Cd2OSe [I-42d], Na_i by a hydrogen-like model (on r2SCAN's band mass) (remark: a hydrogen-like estimate) -> defect's donor level, below the conduction-band bottom 0.01 eV, defect's deepest level, from the nearer band edge 0.01 eV
WMoO6 [Amm2], Ti on W's site by r2SCAN, against HSE06's band edges -> defect's donor level, below the conduction-band bottom 1.31 eV, defect's acceptor level, above the valence-band top 1.42 eV, defect's deepest level, from the nearer band edge 1.31 eV
ZnCN2 (zinc cyanamide) [I-42d], S_i by r2SCAN, against HSE06's band edges -> defect's donor level, below the conduction-band bottom 3.99 eV, defect's acceptor level, above the valence-band top 2.90 eV, defect's deepest level, from the nearer band edge 2.00 eV
Ti3SnO8 [Immm], Sc_Ti by r2SCAN, against HSE06's band edges -> defect's donor level, below the conduction-band bottom 3.14 eV, defect's acceptor level, above the valence-band top 0.24 eV, defect's deepest level, from the nearer band edge 0.24 eV
Zn2WO4 [C2/c], As_O by r2SCAN, against HSE06's band edges -> defect's donor level, below the conduction-band bottom 1.02 eV, defect's acceptor level, above the valence-band top 0.85 eV, defect's deepest level, from the nearer band edge 0.85 eV, peak of the defect's emission 0.19 eV, defect's classical barrier to capture 0.01 eV
Sc3IrO6 [R-3], Lu_Ir by r2SCAN, against HSE06's band edges -> defect's donor level, below the conduction-band bottom 3.39 eV, defect's acceptor level, above the valence-band top 2.79 eV, defect's deepest level, from the nearer band edge 1.08 eV
beta-vanadium pentoxide, Zr_V by r2SCAN+rVV10, against HSE06's band edges -> defect's donor level, below the conduction-band bottom 2.03 eV, defect's acceptor level, above the valence-band top 0.97 eV, defect's deepest level, from the nearer band edge 0.97 eV, peak of the defect's emission 0.99 eV, defect's classical barrier to capture 0.26 eV
triclinic bismuth tantalate, Br_i by r2SCAN, against HSE06's band edges -> defect's donor level, below the conduction-band bottom 2.68 eV, defect's acceptor level, above the valence-band top 1.49 eV, defect's deepest level, from the nearer band edge 1.49 eV
o-hafnium oxide [Pca21], Au_i by r2SCAN, against HSE06's band edges -> defect's donor level, below the conduction-band bottom 2.80 eV, defect's acceptor level, above the valence-band top 3.28 eV, defect's deepest level, from the nearer band edge 2.80 eV
ordered In1.5Al0.5O3 [R-3], Zn_i by a hydrogen-like model (on r2SCAN's band mass) (remark: a hydrogen-like estimate) -> defect's donor level, below the conduction-band bottom 0.03 eV, defect's deepest level, from the nearer band edge 0.12 eV
orthorhombic Y2TiO5 [Pnma], Cl_i by r2SCAN, against HSE06's band edges -> defect's donor level, below the conduction-band bottom 3.98 eV, defect's acceptor level, above the valence-band top 1.20 eV, defect's deepest level, from the nearer band edge 1.20 eV
Y3BiO6 [R-3], interstitial Li by r2SCAN, against HSE06's band edges -> defect's donor level, below the conduction-band bottom 1.71 eV, defect's acceptor level, above the valence-band top 2.13 eV, defect's deepest level, from the nearer band edge 1.71 eV
Ag2Ga2SeS3 [C2], vanadium at the gallium position by r2SCAN, against HSE06's band edges -> defect's donor level, below the conduction-band bottom 1.41 eV, defect's deepest level, from the nearer band edge 0.62 eV, peak of the defect's emission 1.20 eV, defect's classical barrier to capture 1.79 eV
Y3Si6N11 [P4bm], H_i by r2SCAN, against HSE06's band edges -> defect's donor level, below the conduction-band bottom 1.83 eV, defect's deepest level, from the nearer band edge 1.83 eV, defect's acceptor level, above the valence-band top 2.48 eV, formation energy of interstitial H⁺ at the valence-band top -0.93 eV
Ba4In2Te2Se5 [P4/mbm], Ni_In by r2SCAN+rVV10, against HSE06's band edges -> defect's donor level, below the conduction-band bottom 2.46 eV, defect's acceptor level, above the valence-band top 0.87 eV, defect's deepest level, from the nearer band edge 0.87 eV
Ag3InGa2Se6 [I-4], Mg on Ag's site by a hydrogen-like model (on r2SCAN+rVV10's band mass) (remark: a hydrogen-like estimate) -> defect's donor level, below the conduction-band bottom 0.01 eV, defect's deepest level, from the nearer band edge 0.01 eV